## Pd3PtAl3Ge in #146
DFT (PBE) results
remark: doubtful: it includes the strain energy of another functional's geometry
energy of mixing ΔE_mix (reference states: Pd4Al3Ge and Pt4Al3Ge, both in space group R3): -15.25 meV per atom